Computed values

[HSE06-D3(BJ)//r2SCAN+rVV10] Si0.5Ge0.5(100)-(2×1), with one H on each dimer atom, etch step (*Ge)2(*SiH)GeH + Cl(g) → (*Ge)2(*SiH)Ge• + HCl(g) (Cl• taking H), 1.22 nm² cell (remark: not checked against measurements; one random arrangement of the alloy): energy required to desorb the volatile reaction product = 0.26 eV
[r2SCAN] Ni3N (P6322), r2SCAN structure: average Fermi velocity = 2.75 ×10⁵ m/s
[r2SCAN-D4//ωB97X-D3(BJ)] dipolar dissociation (DD) channel e⁻ + RuO₂I₂ → [RuO₂I]⁻ + I⁺ + e⁻ (gas phase) (remark: not checked against measurements; includes a large, rough spin-orbit shift): thermochemical threshold Eth(0 K) = 9.02 eV
[HSE06 on r2SCAN geometries] amorphous In-Zn mixed oxide with a molar In-to-Zn ratio of 1:3, Zn atom (bonded to 4 O; 2.63 Å from the defect) at interstitial H (charge -1; as H on metal; nearest metals Zn at 1.7 Å, Zn at 1.7 Å, Zn at 2.6 Å, In at 3.0 Å and Zn at 3.1 Å) (remark: such values missed their lab check; a learned potential made the glass; usually not the lowest form at this charge; includes a lasting rearrangement of the glass): C_Q (e²qQ/h) of ⁶⁷Zn = 16.4 MHz
[r2SCAN on r2SCAN+rVV10 geometries] Ru(0001) with one hcp-bound O atom per four top-layer Ru atoms (2×2 periodicity), surface Ru atom (bonded to O and 9 Ru, and to Cl of the adsorbate; 1.1 Å below the adsorbate-free surface's top heavy atom; one of 2 alike) beside the adsorbed product of the step MoO2Cl2 → MoO2Cl* + Cl*, at a coverage of 0.99/nm² (remark: the product may have lower forms): ground-state Bader charge of Ru = 0.34 e, Q_Bader of Ru (final state, incl. core-hole charge) = 0.02 e
[HSE06 ΔSCF on r2SCAN geometries] amorphous In-Ga oxide (In:Ga = 3:1), In atom (neighbours O at 2.06, 2.07, 2.11, 2.19 and 2.26 Å; nearest metal Ga at 3.04 Å), defect-free, quenched sample 4 (remark: not checked against measurements; a learned potential made the glass): In 3d chemical shift in binding energy, referenced to the average of all In sites in the defect-free film = 0.16 eV
[rev-vdW-DF2] atomic O adsorbed on Al/Co-terminated CoAl(110): shortest interfacial O–Al bond, adsorbate O to surface Al = 1.82 Å, shortest interfacial O–Co bond, adsorbate O to surface Co = 1.94 Å
[harmonic transition-state theory on RPBE//rev-vdW-DF2] the reaction AlH2(N(CH3)3)* → AlH2* + N(CH3)3* on Al-terminated Al3Ti(110): base-10 logarithm of the forward reaction rate constant in s⁻¹ at 200 °C = 8.4, base-10 logarithm of the forward reaction rate constant in s⁻¹ at 300 °C = 9.3, base-10 logarithm of the forward reaction rate constant in s⁻¹ at 400 °C = 9.9, 300 °C reverse rate constant per site at unit coverages, log10(k/s⁻¹) = 9.6